First-principles data

## underdense amorphous InGaZnO4 of density 5.24 g/cm³, O atom (neighbours Ga at 1.83 Å (which has 4 O), Zn at 2.03 Å (4 O), In at 2.10 Å (5 O)), quenched sample no. 1, free of defects, convolved with a 1 eV broadening function, energies calibrated on the observed peak of ZnO
r2SCAN with a full core hole results
remark: such values missed their lab check; a learned potential made the glass
E_onset (O K-edge, σ = 0.25 Mb): 531.73 eV
centroid energy of the O K-edge absorption spectrum between 528 and 548 eV: 538.43 eV
energy position of peak 1 of 3 in the O K-edge X-ray absorption near-edge structure: 533.7 eV
energy of the 2nd of 3 peaks in the O K-edge XANES: 536.5 eV
O K-edge absorption peak energy (3rd of 3 peaks): 543.4 eV